- free-standing (011) slab of polar orthorhombic (Pca21) Hf0.5Zr0.5O2 with 8 cation layers, P ∥ c, alt. Hf/Zr planes, 1×2 cell, 1 O²⁻ per 75 Å² relocated from (−) face to (+) face: LDA on r2SCAN+rVV10 geometries (remark: not checked against measurements) surface energy (mean of both faces) 1.78 J/m², relative energy ΔE referenced to monoclinic P21/c bulk 562.6 meV per cation, energy of the parent bulk crystal relative to the bulk monoclinic (P21/c) phase 43.3 meV per cation, vacuum level step across the film (positive-polarization side minus negative-polarization side) -0.17 eV